First-principles data

Task: estimate the r2SCAN+rVV10 result for KSbCl$_{6}$ [C2/c].
Answer: electron effective mass 1.20 m0

Task: estimate the r2SCAN+rVV10 result for SrLaAuSeS2 [Cmcm].
Answer: electron effective mass 0.37 m0

Q: What does r2SCAN meta-GGA give for Sr2VO3(PO4) [Cm]?
A: The electron effective mass is 8.90 m0.

Task: estimate the r2SCAN+rVV10 result for Sr$_{2}$Ge$_{2}$Se$_{5}$ [P2$_{1}$/c].
Answer: electron effective mass 0.50 m0

Task: estimate the r2SCAN meta-GGA result for YTiF$_{7}$ [P2$_{1}$/c].
Answer: electron effective mass 22.00 m0

Q: What does r2SCAN meta-GGA give for Li3BN2 [P21/c]?
A: The electron effective mass is 0.65 m0.

Task: estimate the r2SCAN meta-GGA result for RbLiSO$_{4}$ [P2$_{1}$/c].
Answer: electron effective mass 0.59 m0

Task: estimate the r2SCAN+U+rVV10 result for MnIn$_{3}$Br$_{5}$ [I4/mcm].
Answer: electron effective mass 0.79 m0

Q: What does r2SCAN+rVV10 give for C$_{22}$H$_{28}$Cl$_{6}$O$_{2}$Sn$_{2}$ [P$\bar{1}$]?
A: The electron effective mass is 2.50 m0.

Task: estimate the r2SCAN meta-GGA result for Li$_{2}$GeSiSe$_{4}$ [Pmn2$_{1}$].
Answer: electron effective mass 0.46 m0

Task: estimate the r2SCAN meta-GGA result for NaRuO$_{3}$ [R$\bar{3}$].
Answer: electron effective mass 11.00 m0

Q: What does r2SCAN+U+rVV10 give for RbCuMnBr$_{6}$ [C2]?
A: The electron effective mass is 2.70 m0.

Q: What does r2SCAN meta-GGA give for AgScSe$_{2}$ [Cm]?
A: The electron effective mass is 1.40 m0.

Q: What does r2SCAN meta-GGA give for Rb$_{2}$SrThO$_{4}$ [P2/m]?
A: The electron effective mass is 0.57 m0.

Q: What does r2SCAN+U+rVV10 give for Co$_{5}$(TeO$_{3}$)$_{4}$Br$_{2}$ [C2/c]?
A: The electron effective mass is 12.00 m0.

Q: What does r2SCAN+rVV10 give for C5H9LiO2 [P21/c]?
A: The electron effective mass is 4.30 m0.

Q: What does r2SCAN meta-GGA give for Li$_{3}$Ga(BO$_{3}$)$_{2}$ [P$\bar{1}$]?
A: The electron effective mass is 0.64 m0.

Q: What does r2SCAN+rVV10 give for Rb4AuI2Cl [P2/m]?
A: The electron effective mass is 0.84 m0.

Task: estimate the r2SCAN+rVV10 result for ZrTe5 [Cm].
Answer: electron effective mass 0.18 m0

Q: What does r2SCAN+U give for KW$_{3}$Cl$_{9}$ [P$\bar{3}$1m]?
A: The electron effective mass is 14.00 m0.

Task: estimate the r2SCAN+U result for Mg$_{3}$Ti$_{9}$O$_{20}$ [P1].
Answer: electron effective mass 8.20 m0

Task: estimate the r2SCAN meta-GGA result for FrAg$_{3}$F$_{6}$ [P1].
Answer: electron effective mass 0.90 m0

Task: estimate the r2SCAN meta-GGA result for Pb$_{3}$(IO$_{3}$)$_{2}$Cl$_{4}$ [C2/c].
Answer: electron effective mass 1.80 m0

Task: estimate the r2SCAN+U result for MnSnO$_{3}$ [R$\bar{3}$c].
Answer: electron effective mass 0.28 m0

Q: What does r2SCAN meta-GGA give for CaGaSbO$_{5}$ [C2/c]?
A: The electron effective mass is 0.37 m0.

Q: What does r2SCAN meta-GGA give for LaWO4Cl [Pnma]?
A: The electron effective mass is 1.80 m0.

Task: estimate the r2SCAN meta-GGA result for Na3Ce2PrS6 [C2/m].
Answer: electron effective mass 1.40 m0

Task: estimate the r2SCAN meta-GGA result for Na$_{3}$ScPu$_{2}$S$_{6}$ [C2/m].
Answer: electron effective mass 37.00 m0

Q: What does r2SCAN+rVV10 give for KTlAgCl$_{3}$ [P2$_{1}$/m]?
A: The electron effective mass is 0.88 m0.

Q: What does r2SCAN+rVV10 give for FrRb2Ag3As2 [R-3m]?
A: The electron effective mass is 0.31 m0.

Q: What does r2SCAN+rVV10 give for Rb$_{2}$NaAmBr$_{6}$ [Fm$\bar{3}$m]?
A: The electron effective mass is 4.40 m0.

Q: What does r2SCAN+rVV10 give for Ca$_{4}$Bi$_{2}$O [P2$_{1}$/m]?
A: The electron effective mass is 0.14 m0.